Simulation summary

Q: What does CCSD(T)//ωB97X-D3(BJ) give for the gas-phase ion-pair formation e⁻ + SiMe3(NHMe) → SiMe3⁻ + NHMe⁺ (rearranged) + e⁻ (remark: not checked against measurements)?
A: The thermodynamic threshold energy at 0 K is 9.42 eV.

Q: What does rev-vdW-DF2 give for Ru(Me-amd)(CO)2 adsorbed on Ru(10-15) (Me-amd: N,N'-dimethylacetamidinate)?
A: The nearest-neighbour distance from adsorbate Ru to surface Ru is 2.55 Å, the shortest adsorbate-to-substrate N–Ru bond distance is 2.09 Å, the shortest adsorbate-to-substrate C–Ru bond distance is 2.03 Å, the longest C–N bond in the adsorbed species is 1.49 Å, the adsorbate C–C bond length is 1.50 Å and the internal Ru-N bond length of the adsorbate is 2.23 Å.

Task: estimate the RPBE//r2SCAN+rVV10 result for the reaction SiHCl3(g) → SiHCl2* + Cl* (dissociative adsorption; the two halves go to the two atoms of one dimer) at whichever two nearby dimer atoms give the lowest path (bare Si and bare Si) on clean Si(001)-2×1, strained by +1.5% in its plane (2.44 nm² cell) (remark: not checked against measurements).
Answer: adsorption energy prior to reaction, negative for binding 0.14 eV and reaction energy ΔE, separated reactants → product -1.58 eV

Task: estimate the transition-state theory on CCSD(T)//PBE0-D3(BJ) result for the gas-phase reaction OsCp2 + HF → OsCpF + CpH (remark: not checked against measurements; the saddle lies below the separated products; the barrier from the reactants' complex may be much higher).
Answer: decadic logarithm of the rate per molecule (s⁻¹) at T = 200 °C with 100 Pa of the co-reactant -19.0, decadic logarithm of the rate per molecule (s⁻¹) at T = 300 °C with 100 Pa of the co-reactant -15.0 and decadic logarithm of the rate per molecule (s⁻¹) at T = 400 °C with 100 Pa of the co-reactant -12.1

Q: What does rev-vdW-DF2 give for *SiH4 → *SiH3 + *H on Mo(110) predosed with bromine to 3.6 atoms nm⁻² (1.12 nm² cell) (remark: this method missed its lab check on clean surfaces' barriers; an adsorbed state may be short-lived)?
A: The activation barrier for the back reaction starting from separately adsorbed products is 0.57 eV.

Task: estimate the PBEsol ΔSCF on r2SCAN geometries result for an O atom (bonded to 4 Hf at 2.03 to 2.54 Å; 0.2 Å from the defect's centre; 4.2 Å into the amorphous HfO2 from the electrode's outer plane) at an O vacancy (4.2 Å into the amorphous HfO2 from the electrode's outer plane) in a stack of TiN(001)–amorphous HfO2–TiN(001) junction with O added at an areal density of 5.2 nm⁻² (remark: atoms' shifts narrowly missed their lab check; one small model of the interface; the stack has a lower, rebuilt form; includes a wider rearrangement of the stack; atoms move off their sites; the defect has rebonded away from its first site; the shift's zero is unsure by a few tenths of an eV).
Answer: O 1s CLS vs. the mean BE 3–5.5 Å from the metal in defect-free a-HfO2 0.37 eV, initial-state component of the O 1s CLS vs. the mean line in defect-free a-HfO2 at 3–5.5 Å from the metal 0.33 eV and final-state contribution to the O 1s core-level shift relative to the average line 3 to 5.5 Å from the metal in defect-free amorphous HfO2 0.04 eV

Q: What does HSE06 on r2SCAN geometries give for an O atom (bonded to 1 In, 1 Ga and 1 Zn; to 2 In and 1 Ga without the defect; 3.79 Å from the defect) at an O vacancy (charge +2; the missing O was bonded to 2 In, 1 Ga and 1 Zn; nearest metals In at 2.0 Å, Zn at 2.3 Å, Ga at 2.3 Å, In at 2.7 Å and In at 3.4 Å) in amorphous In-Ga-Zn-O (In:Ga:Zn = 4:2:3) (remark: such values missed their lab check; a learned potential made the glass; the structure isn't a minimum in HSE06)?
A: The ¹⁷O C_Q is -3.51 MHz.

Task: estimate the r2SCAN on r2SCAN+rVV10 geometries result for a surface O atom (bonded to H and 2 Hf, and to Hf of the adsorbate; donating an H bond to O; 0.9 Å below the adsorbate-free surface's top heavy atom) beside the adsorbed product of the step N-H* + Hf(NMe2)4 → N-Hf(NMe2)3* + HNMe2 on aminated monoclinic HfO2(001), with 3.8 bridging NH2 and 3.8 bridging OH per nm² (coverage 0.95 per nm²) (remark: the surface is metastable, as it has a lower form; the product may have lower forms).
Answer: initial-state Bader charge of O (no core hole) -1.38 e and Bader charge on O in the core-hole state, including the charge of the hole -0.88 e